Na(H2S)(SeH) [No. 12], (1 1 -1) face by r2SCAN+rVV10 -> surface energy σ 0.12 J/m2